DFT results

Compound & Space group & System & Functional & Remark & Result \\
\hline
α-Ge & - & arsenic–vacancy pair (E center) (AsGe–VGe), at the measured lattice, charge -2, spin 1/2, about Cs symmetry, nucleus: Ge with 4 Ge at 2.45 to 2.46 Å, 4.31 Å from the atom with the most spin, mean of 2 alike & r²SCAN on HSE06 geometries & probably depends on the cell's size; sensitive to the k-mesh & net spin on the atom (in its Voronoi cell) 0.017 electrons \\
(2×1)-reconstructed Si(100) surface with each dimer atom capped by a single H & - & band of the Si-C stretch of CH bonded to two C and Si (mixed with the motion of the slab's own bonds; one mode per cell) at the reacting site after the step Si-H* + CoCp2 → Si-C5H5* + CoH(C5H5), lateral cell size 1.2 nm² & rev-vdW-DF2 & not checked against measurements; the product may have lower forms; less sure, as it couples to atoms that were held & infrared intensity (per cell, field normal to the surface) 7.8 km/mol \\
the aqueous cleavage of the Si-N bond of SiF3-NHCH3 (a cluster model of SiCN) by H3PO4 & - & 3 further explicit waters, etchant at 1 mol/L, associative path & ωB97M-V/C-PCM//B3LYP-D4 & this method missed its lab check; the change with temperature is unreliable; ωB97M-V's Si-N barriers are far below those from measured etch rates & log10 of the Eyring rate per bond in s⁻¹ (80 °C, 1 mol/L of etchant) 3.3; log10 of the Eyring rate per bond in s⁻¹ (160 °C, 1 mol/L of etchant) 5.4 \\
adsorbed CH$_2$CH$_2$I on Mo(110) with preadsorbed Br at 5.3 atoms/nm² & - & simulation cell of 1.12 nm² in the surface plane & rev-vdW-DF2 & the layer rearranges into a higher form than its reference, and a lower one may exist; an adsorbed state may be short-lived & shortest bond from adsorbate C to surface Mo 2.33 Å; shortest bond from adsorbate H to surface Mo 2.10 Å; shortest bond from adsorbate I to surface Mo 2.73 Å; longest C-H bond length within the adsorbate 1.14 Å; C-C bond length within the adsorbate 1.51 Å; C-I bond length within the adsorbate 2.26 Å \\
PH$_3$* → PH$_2$* + H* on the Si-terminated Mo$_5$Si$_3$(110) surface & - & - & harmonic transition-state theory on rev-vdW-DF2 & this method missed its lab check on barriers & log10 of the forward rate constant in s⁻¹ (200 °C) 12.8; log10 of the forward rate constant in s⁻¹ (300 °C) 12.8; log10 of the forward rate constant in s⁻¹ (400 °C) 12.8; log10 of the backward rate constant in s⁻¹ (300 °C, per site at unit coverages) 4.4; log10 of the reaction probability per collision from the gas (300 °C) 0.0 \\
cubic Y$_2$O$_3$ & Ia-3 & aluminum-zirconium pair (AlY–ZrY), net charge -1, at the Y lattice position having 6 O atoms 2.25 to 2.33 Å away & r²SCAN & such values missed their lab check, which had only other elements & initial-state Y 3d binding-energy shift from the perfect crystal (one atom 4.7 Å from the defect's centre) -0.39 eV \\
TiI4 adsorbed on the CH3-precovered, Si-terminated C54-TiSi2(111) surface (8.8 CH3/nm²) & - & lateral cell area: 1.36 nm² & RPBE//rev-vdW-DF2 & the same calculation in rev-vdW-DF2 missed its lab check on clean surfaces; the surface itself rearranges; an adsorbed state may be short-lived; may include a further rebuilding of the surface; it binds differently on the clean surface & change in adsorption energy from the clean surface (positive if weaker) 0.00 eV \\
GaSb:Si (F-43m, N_Si = 5.5×10²⁰ cm⁻³, 3.12% of Ga sites) & - & regular array of uncharged dopant atoms, r2SCAN+rVV10-optimized cell of the undoped host, spin-orbit effects omitted & LAK on r²SCAN geometries & the same calculation in HSE06 missed its lab check & rise of the absorption edge (undoped host with as many electrons in rigid bands) 0.501 eV; optical effective mass (undoped host with as many electrons in rigid bands) 0.178 m_e; unscreened plasma energy (undoped host with as many electrons in rigid bands) 2.06 eV \\
Ir(hfac)(CO)2 adsorbed on Ir(111) precovered with 4.3 C2H5 per nm² & - & 1.61 nm² cell, hfac: hexafluoroacetylacetonate & rev-vdW-DF2 & this method missed its lab check on clean surfaces & adsorption energy (negative if bound) -1.77 eV; change in adsorption energy from the clean surface (positive if weaker) 1.08 eV \\
diamond(111), with one H on each top C atom, after replacing 9.1 H per nm² by Cl & - & removal of one surface atom as CCl4(g), 0.88 nm² cell & RPBE//r²SCAN+rVV10 & not checked against measurements; an upper bound; its electronic state is in doubt & removal energy (at the easiest site found, with any ligands taken from the surface) 3.57 eV \\
TiN & Fm-3m & ordered Mn-for-Ti substitution (1 per 8 Ti sites), neutral Ti7MnN8 cell of symmetry Fm-3m, in tension along [100], other stresses relaxed & RPBE & - & true tensile stress (at 15% tensile strain) 23.7 GPa; true tensile stress (at 17.5% tensile strain) 23.5 GPa; true tensile stress (at 20% tensile strain) 22.5 GPa \\
InGaZnO$_4$ & P2/m & aluminum-vacancy pair (AlGa–VGa), cation-ordered structure, total magnetic moment 1 μB for q = -2 and 0 μB for q = -3, metastable configuration at q = -3 & r²SCAN + one-dimensional multiphonon theory with HSE06 coupling & the carrier changes its orbital on the way; from an extrapolated curve; other routes probably dominate; near or past the s-wave limit, so it only shows fast capture; such values missed their lab check badly, and real capture can be far faster & direct multiphonon capture cross-section at 300 K (hole capture at charge -3) 1.8e-14 cm² \\